Relaxed structures from a DFT study of the gas-phase reaction Hf(N(CH3)2)4 + C6H5OH → Hf(OC6H5)(N(CH3)2)3 + HN(CH3)2; second reactant: a molecular model of a phenolic hydroxyl, surface modeled: an oxidised carbon mask, or a resist

They can include metastable forms and fragments. Learned potentials proposed many of the starting structures.

The products' complex (14 C, 30 H, 1 Hf, 4 N and 1 O atoms, singlet), relaxed in ωB97X-D3(BJ):
50
pbc="F F F"
Hf 0.503 -0.357 0.087
C -0.966 -2.947 -1.125
H -0.418 -3.816 -1.544
H -1.949 -2.914 -1.64
H -1.15 -3.151 -0.059
N -0.227 -1.718 -1.28
C 0.069 -1.425 -2.669
H 0.68 -2.221 -3.141
H 0.637 -0.482 -2.757
H -0.85 -1.304 -3.278
C 3.504 0.39 -0.549
H 4.371 0.39 0.145
H 3.914 0.252 -1.57
H 3.058 1.399 -0.523
N 2.526 -0.618 -0.217
C 3.051 -1.962 -0.35
H 2.267 -2.707 -0.133
H 3.419 -2.168 -1.375
H 3.893 -2.15 0.348
C 2.133 0.957 2.681
H 3.01 0.51 2.196
H 1.631 0.176 3.269
H 2.455 1.763 3.365
N 1.199 1.439 1.657
C 0.023 2.086 2.257
H 0.304 2.917 2.927
H -0.632 2.464 1.461
H -0.528 1.337 2.843
C 0.263 -2.275 2.628
H -0.229 -3.263 2.512
H 1.338 -2.416 2.428
H 0.158 -1.986 3.694
N -0.289 -1.286 1.735
C -1.709 -1.07 1.919
H -2.3 -1.995 1.768
H -1.954 -0.683 2.93
H -2.089 -0.327 1.191
O -0.293 1.311 -0.726
H 1.668 2.122 1.071
C -1.414 1.763 -1.315
C -1.542 3.131 -1.604
H -0.711 3.798 -1.358
C -2.705 3.619 -2.2
H -2.789 4.688 -2.419
C -3.758 2.758 -2.518
H -4.668 3.144 -2.984
C -3.631 1.396 -2.233
H -4.445 0.708 -2.48
C -2.472 0.896 -1.638
H -2.358 -0.172 -1.428

The reactants' complex (14 C, 30 H, 1 Hf, 4 N and 1 O atoms, singlet), relaxed in ωB97X-D3(BJ):
50
pbc="F F F"
Hf 0.903 -0.628 -0.372
C 1.336 1.944 1.057
H 1.729 2.071 0.031
H 0.559 2.716 1.214
H 2.175 2.164 1.747
N 0.817 0.603 1.248
C 0.289 0.392 2.58
H -0.524 1.104 2.814
H 1.075 0.509 3.352
H -0.122 -0.626 2.675
C -0.243 1.302 -2.5
H 0.374 1.239 -3.418
H -1.205 1.775 -2.784
H 0.267 1.992 -1.808
N -0.437 0.001 -1.881
C -1.066 -0.941 -2.797
H -1.204 -1.917 -2.305
H -2.064 -0.59 -3.124
H -0.461 -1.102 -3.711
C 2.897 -1.119 -2.497
H 3.175 -0.384 -3.278
H 1.941 -1.577 -2.812
H 3.66 -1.922 -2.506
N 2.764 -0.505 -1.189
C 3.985 0.11 -0.719
H 3.833 0.55 0.279
H 4.33 0.917 -1.397
H 4.809 -0.625 -0.637
C -0.714 -2.898 0.748
H -1.313 -1.988 0.924
H -1.354 -3.59 0.166
H -0.516 -3.37 1.731
N 0.515 -2.581 0.042
C 1.315 -3.751 -0.253
H 2.239 -3.464 -0.779
H 0.767 -4.471 -0.893
H 1.609 -4.29 0.67
O -2.509 -0.121 -0.046
H -1.816 0.098 -0.729
C -2.676 0.904 0.829
C -2.189 2.193 0.578
H -1.668 2.399 -0.359
C -2.37 3.202 1.525
H -1.981 4.204 1.32
C -3.041 2.945 2.723
H -3.18 3.739 3.461
C -3.539 1.661 2.96
H -4.072 1.446 3.891
C -3.36 0.644 2.024
H -3.738 -0.365 2.203

The products' complex (14 C, 30 H, 1 Hf, 4 N and 1 O atoms, singlet), relaxed in ωB97X-D3(BJ):
50
pbc="F F F"
Hf 0.542 -0.283 0.087
C 2.146 1.343 2.513
H 2.4 2.213 3.145
H 3.041 0.996 1.982
H 1.794 0.527 3.162
N 1.088 1.653 1.544
C -0.121 2.163 2.205
H 0.089 3.053 2.825
H -0.872 2.416 1.445
H -0.525 1.374 2.854
C 0.072 -1.503 -2.6
H -0.892 -1.535 -3.146
H 0.757 -2.225 -3.089
H 0.494 -0.494 -2.756
N -0.089 -1.778 -1.185
C -0.641 -3.088 -0.942
H -0.726 -3.272 0.14
H -1.651 -3.208 -1.389
H -0.007 -3.892 -1.371
C 3.375 0.819 -0.778
H 4.28 0.95 -0.148
H 2.808 1.765 -0.745
H 3.728 0.698 -1.823
N 2.557 -0.291 -0.35
C 3.24 -1.562 -0.482
H 4.142 -1.617 0.161
H 2.573 -2.391 -0.191
H 3.563 -1.757 -1.524
C -1.431 -1.204 2.092
H -1.953 -0.543 1.373
H -1.655 -0.814 3.107
H -1.905 -2.202 2.011
N -0.011 -1.242 1.813
C 0.727 -2.117 2.691
H 0.362 -3.164 2.64
H 1.795 -2.125 2.417
H 0.658 -1.803 3.753
O -0.523 1.233 -0.717
H 1.421 2.367 0.903
C -1.71 1.506 -1.286
C -2.666 0.5 -1.505
H -2.417 -0.529 -1.231
C -3.895 0.817 -2.084
H -4.629 0.022 -2.252
C -4.195 2.131 -2.453
H -5.16 2.373 -2.906
C -3.244 3.131 -2.237
H -3.463 4.164 -2.524
C -2.011 2.826 -1.659
H -1.26 3.603 -1.49
